First-principles data

[DFT-r2SCAN] CeIr2 in Fd-3m (remark: has imaginary modes; without LO-TO splitting): highest phonon wavenumber at q = 0 (without LO–TO splitting) = 217 1/cm
[r2SCAN+rVV10] tetragonal BaAl2Te4 in I422 (remark: without LO-TO splitting): highest phonon wavenumber at q = 0 (without LO–TO splitting) = 353 1/cm
[DFT-r2SCAN] β-MnSe (remark: without LO-TO splitting): highest phonon wavenumber at q = 0 (without LO–TO splitting) = 215 1/cm
[r2SCAN+U] Sr4Ti3IrO12 in P4/m (remark: without LO-TO splitting): highest phonon wavenumber at q = 0 (without LO–TO splitting) = 825 1/cm
[r2SCAN+rVV10] tetragonal Al2Se2S in I4_1md (remark: without LO-TO splitting): highest phonon wavenumber at q = 0 (without LO–TO splitting) = 506 1/cm
[DFT-r2SCAN] CaZn3O4 in Amm2 (remark: has imaginary modes; without LO-TO splitting): highest phonon wavenumber at q = 0 (without LO–TO splitting) = 577 1/cm
[DFT-r2SCAN] Ba2In2O5 in Ima2 (remark: without LO-TO splitting): highest phonon wavenumber at q = 0 (without LO–TO splitting) = 643 1/cm
[DFT-r2SCAN] orthorhombic Nb2O5 in P2_12_12_1 (remark: without LO-TO splitting): highest phonon wavenumber at q = 0 (without LO–TO splitting) = 932 1/cm; vs measured: Nb2O5 (H, P2/m): highest zone-centre phonon = 995 cm⁻¹ (298 K)
[DFT-r2SCAN] monoclinic NaYO2 in C2/c (remark: without LO-TO splitting): highest phonon wavenumber at q = 0 (without LO–TO splitting) = 555 1/cm
[DFT-r2SCAN] hexagonal Lu5NiPb3 in P6_3/mcm (remark: has imaginary modes; without LO-TO splitting): highest phonon wavenumber at q = 0 (without LO–TO splitting) = 168 1/cm
[DFT-r2SCAN] orthorhombic TlCoPaS3 in Cmcm (remark: without LO-TO splitting): highest phonon wavenumber at q = 0 (without LO–TO splitting) = 306 1/cm
[r2SCAN+rVV10] orthorhombic BaSr2Te3 in Immm (remark: without LO-TO splitting): highest phonon wavenumber at q = 0 (without LO–TO splitting) = 128 1/cm
[DFT-r2SCAN] monoclinic Ba2PrRuO6 in C2/m (remark: without LO-TO splitting): highest phonon wavenumber at q = 0 (without LO–TO splitting) = 755 1/cm
[r2SCAN+U] monoclinic Ge2VO6 in C2/c (remark: without LO-TO splitting): highest phonon wavenumber at q = 0 (without LO–TO splitting) = 983 1/cm
[r2SCAN+U] Ac4Cu3MnO12 in Im-3m (remark: has imaginary modes; without LO-TO splitting): highest phonon wavenumber at q = 0 (without LO–TO splitting) = 594 1/cm
[r2SCAN+rVV10] monoclinic CuPdF4 in P2_1/c (remark: without LO-TO splitting): highest phonon wavenumber at q = 0 (without LO–TO splitting) = 564 1/cm
[DFT-r2SCAN] Ba3Sc2O5S in P4/mmm (remark: without LO-TO splitting): highest phonon wavenumber at q = 0 (without LO–TO splitting) = 714 1/cm
[DFT-r2SCAN] tetragonal Eu5Si3H in I422 (remark: without LO-TO splitting): highest phonon wavenumber at q = 0 (without LO–TO splitting) = 869 1/cm
[r2SCAN+U] triclinic Cu2FeAsO6 in P1 (remark: without LO-TO splitting): highest phonon wavenumber at q = 0 (without LO–TO splitting) = 699 1/cm
[DFT-r2SCAN] monoclinic Ba2GeO2S2 in P2_1/m (remark: without LO-TO splitting): highest phonon wavenumber at q = 0 (without LO–TO splitting) = 700 1/cm
[DFT-r2SCAN] KH in Fm-3m (remark: without LO-TO splitting): highest phonon wavenumber at q = 0 (without LO–TO splitting) = 480 1/cm
[r2SCAN+rVV10] orthorhombic La2ZnS4 in Pnma (remark: without LO-TO splitting): highest phonon wavenumber at q = 0 (without LO–TO splitting) = 342 1/cm
[r2SCAN+rVV10] tetragonal BiCu2GaSe4 in I-42m (remark: without LO-TO splitting): highest phonon wavenumber at q = 0 (without LO–TO splitting) = 241 1/cm
[PBEsol+U] orthorhombic Ba4Ru3O10 in Cmce (remark: without LO-TO splitting): highest phonon wavenumber at q = 0 (without LO–TO splitting) = 746 1/cm
[DFT-r2SCAN] monoclinic LaYCrN4 in P2_1/m (remark: has imaginary modes; without LO-TO splitting): highest phonon wavenumber at q = 0 (without LO–TO splitting) = 908 1/cm
[DFT-r2SCAN] La2Al2GeS8 in Cmc21 (remark: without LO-TO splitting): highest phonon wavenumber at q = 0 (without LO–TO splitting) = 501 1/cm
[r2SCAN+U] orthorhombic BaVF5 in P2_12_12_1 (remark: without LO-TO splitting): highest phonon wavenumber at q = 0 (without LO–TO splitting) = 623 1/cm
[DFT-r2SCAN] monoclinic InZrF5 in P2_1/c (remark: without LO-TO splitting): highest phonon wavenumber at q = 0 (without LO–TO splitting) = 621 1/cm
[r2SCAN+rVV10] rhombohedral TlDyS2 in R-3m (remark: without LO-TO splitting): highest phonon wavenumber at q = 0 (without LO–TO splitting) = 278 1/cm
[r2SCAN+U] trigonal NiHfTeO6 in P-31c (remark: without LO-TO splitting): highest phonon wavenumber at q = 0 (without LO–TO splitting) = 689 1/cm
[r2SCAN+U] perovskite HoCrO3 (remark: without LO-TO splitting): highest phonon wavenumber at q = 0 (without LO–TO splitting) = 707 1/cm
[DFT-r2SCAN] monoclinic Ba2NbO(PO4)2F in P2_1 (remark: without LO-TO splitting): highest phonon wavenumber at q = 0 (without LO–TO splitting) = 1147 1/cm